Calculated properties

* gaseous Ir(hfac)(CO), name: carbonyl(hexafluoroacetylacetonato)iridium: binary-encounter-Bethe (BEB) theory on Hartree-Fock orbitals with an ωB97M-V threshold (remark: not checked against measurements; Hartree-Fock's electronic state may differ from DFT's) 70 eV total electron ionisation (EI) cross-section 21.8 Å², 100 eV total electron ionisation (EI) cross-section 22.9 Å², 200 eV total electron ionisation (EI) cross-section 20.4 Å², 500 eV total electron ionisation (EI) cross-section 13.2 Å², 1000 eV total electron ionisation (EI) cross-section 8.31 Å²